Computed values

Crystal & Case & Functional & Remark & Result \\
\hline
amorphous Ga-Zn-O with Ga:Zn = 1:5 & Zn atom (bonded to 3 O; 3.33 Å from the defect) at an O vacancy holding one H (charge +1; as H on metal; the missing O was bonded to 4 Zn; nearest metals Zn at 1.7 Å, Zn at 2.1 Å, Zn at 2.7 Å, Zn at 2.7 Å and Ga at 3.2 Å) & HSE06 on r2SCAN geometries & such values missed their lab check; a learned potential made the glass & QCC C_Q for Zn-67 43.8 MHz \\
amorphous 1:3:6 indium-gallium-zinc oxide & Zn atom (bonded to 3 O and 1 H; to 4 O without the defect; 1.70 Å from the defect) at interstitial H (charge -1; as H on metal; nearest metals Zn at 1.7 Å, Zn at 1.7 Å, Ga at 2.6 Å, Zn at 2.7 Å and Ga at 3.0 Å) & LAK on r2SCAN geometries & such values missed their lab check; a learned potential made the glass; usually not the lowest form at this charge; the sign means little, as η is near 1 & QCC C_Q for Zn-67 -18.8 MHz \\
amorphous InGaZnO4 (cooled at 270 K/ps) & Zn atom (bonded to 5 O at 1.97 to 2.26 Å), defect-free, quenched sample 8 & r2SCAN & such values missed their lab check; a learned potential made the glass & QCC C_Q for Zn-67 19.9 MHz; asymmetry η$_Q$ of the quadrupole coupling tensor 0.43 \\
amorphous In-Ga-Zn oxide (In:Ga:Zn = 2:1:1) & Zn atom (bonded to 4 O; 3.08 Å from the defect) at an O vacancy (charge 0; the missing O was bonded to 2 In, 1 Ga and 1 Zn; nearest metals Ga at 1.7 Å, In at 2.0 Å, In at 2.2 Å, Zn at 2.2 Å and Zn at 3.1 Å) & HSE06 on r2SCAN geometries & such values missed their lab check; a learned potential made the glass; it may ionize in a larger cell & QCC C_Q for Zn-67 23.4 MHz \\